Simulation summary

Task: estimate the HSE06-D3(BJ)//r²SCAN+rVV10 result for the reaction O-H* + MoO2Cl2 → O-MoO2Cl* + HCl at a full inhibitor layer of hexamethyldisilazane (bound by SiMe3(NHSiMe3) + H* → SiC3H9* + SiC3H11N; 2.8 per nm²), less one molecule per cell, on a-SiO2 with a surface OH coverage of 4.1 per nm² (1.45 nm² cell) (remark: not checked against measurements; one patch of a glass that a learned potential made; the slab has a lower form).
Answer: transition-state energy (relative to the separated reactants) 0.20 eV, activation barrier (from the adsorbed state) 0.86 eV, reaction energy (from the separated reactants to the adsorbed products) -0.38 eV and reaction energy (from the separated reactants to the separated products) 0.02 eV

Task: estimate the optB88-vdW//r²SCAN+rVV10 result for the reaction Ta(NMe2)5 → Ta(NMe2)4* + NMe2* (Ta(NMe2)5 = pentakis(dimethylamido)tantalum) at a full inhibitor layer of (dimethylamino)trimethylsilane (bound by SiMe3(NMe2) → SiC5H14N* + ½ H2; 2.0 per nm²) on clean (110) surface of tungsten (1.48 nm² cell) (remark: not checked against measurements; the inhibitors move aside, over an unknown barrier).
Answer: transition-state energy (relative to the separated reactants) 1.98 eV, activation barrier (from the adsorbed state) 2.83 eV and shift of the transition-state energy by the inhibitor (inhibited less uninhibited surface, each at its best site) 3.93 eV